Task: estimate the DFT (r2SCAN) result for a substitutional S impurity at the N site (S_N) in GaHf3N2 in P6_3/mmc, #194 (on 1 of 16 sublattice sites) (remark: doubtful).
Answer: substitution energy 2.35 eV

Q: What does DFT-PBEsol give for a substitutional Mn impurity at the vanadium site (Mn_V) in VN in I4_1md, #109 (on 1 of 18 sublattice sites)?
A: The substitution energy is 2.26 eV.

Q: What does DFT (r2SCAN) give for a substitutional Nb impurity at the Al site (Nb_Al) in AlAgO2 in P6_3/mmc, #194 (on 1 of 8 sublattice sites)?
A: The substitution energy is 3.38 eV.

Q: What does OFR2 give for In substituting for Cr (site 1 of 2) in Cr3C2 in Cmcm (1 in 18) (remark: doubtful: it includes the strain energy of another functional's geometry)?
A: The substitution energy is 4.36 eV.

Task: estimate the DFT (r2SCAN) result for a substitutional Mg impurity at the Ca site (Mg_Ca) in HfCaN2 in R-3m, #166 (on 1 of 16 sublattice sites).
Answer: substitution energy 1.04 eV

Q: What does DFT-PBEsol give for a substitutional B impurity at the Si site (B_Si) in ZnCuAgSiTe4 in I-4, #82 (on 1 of 4 sublattice sites)?
A: The substitution energy is 1.11 eV.

Task: estimate the r2SCAN+SOC result for Pb substituting for Si in VSi2 in I4/mmm (1 in 18).
Answer: substitution energy 3.60 eV

Task: estimate the DFT (r2SCAN) result for a substitutional Al impurity at the Ge site (Al_Ge) (next to 2 Ge, 7 Si, 3 Ti and 2 Zr) in ordered Zr0.25Ti0.75Ge0.75Si1.25 in P2, #3 (on 1 of 9 sublattice sites).
Answer: substitution energy 0.21 eV